DFT results

Ga₂InP₃ (space group No. 36) by r²SCAN -> lowest optical phonon at the zone centre (negative if imaginary) 55.68 cm⁻¹, mean electronic relative permittivity 9.323, long-wavelength refractive index (mean over directions) 3.053
Mg2CoZn2Ag (space group C2/m) by r²SCAN -> volume 16 Å³/atom